Formula	Symmetry	System	Functional	E_vac (most electronegative element) [eV]	Change in total cell magnetization due to one vacancy [μ_B]
Ba2ZnO3	C2/c	neutral O vacancy	r²SCAN	4.43	0.00
ZrNbC2	R-3m	neutral C vacancy	r²SCAN	0.65	0.00